Computed values

At the r²SCAN level, AcCoAl [C2/m, no. 12] shows a density of 7.62 g cm⁻³, an energy above the lowest-energy combination of other phases of 176 meV atom⁻¹ and a cohesive energy (E_coh) of 4.14 eV atom⁻¹.
According to r²SCAN, V7S13 [P-3, no. 147] has a density of 3.55 g cm⁻³, an energy above the lowest-energy combination of other phases of 23 meV atom⁻¹, a cohesive energy (E_coh) of 4.63 eV atom⁻¹ and a density of states at the Fermi level of 0.20 per eV per atom.
Measurements on RbI (Fm-3m) find a cohesive energy of 2.7 eV per atom. Measurements on RbI (NaCl type, Fm-3m) find a density of 3.55 g/cm³. According to r²SCAN+rVV10, RbI (rubidium iodide) [Cmcm, no. 63] has a density of 3.95 g cm⁻³, an energy above the lowest-energy combination of other phases of 15 meV atom⁻¹ and a cohesive energy (E_coh) of 2.84 eV atom⁻¹.
At the r²SCAN+rVV10 level, Sr4PaN4 [C2/m] shows a density of 5.76 g cm⁻³, an energy above the lowest-energy combination of other phases of 62 meV atom⁻¹, a cohesive energy (E_coh) of 4.95 eV atom⁻¹ and a density of states at the Fermi level of 0.18 per eV per atom.
According to r²SCAN, RbHf3TiN5 [P3m1] has a density of 9.48 g cm⁻³, a cohesive energy (E_coh) of 6.44 eV atom⁻¹ and a density of states at the Fermi level of 0.154 per eV per atom.
According to r²SCAN, half-Heusler FeTiTe has a density of 7.70 g cm⁻³, an energy above the lowest-energy combination of other phases of 150 meV atom⁻¹ and a cohesive energy (E_coh) of 4.28 eV atom⁻¹.
At the r²SCAN+rVV10 level, Hf2B3Sb [C2/m] (no spin) shows a density of 10.26 g cm⁻³, a cohesive energy (E_coh) of 6.72 eV atom⁻¹ and a density of states at the Fermi level of 0.208 per eV per atom.
According to r²SCAN, SrIrAs [P213] has a density of 8.42 g cm⁻³, an energy above the lowest-energy combination of other phases of -28 meV atom⁻¹, a cohesive energy (E_coh) of 4.83 eV atom⁻¹ and a density of states at the Fermi level of 0.21 per eV per atom.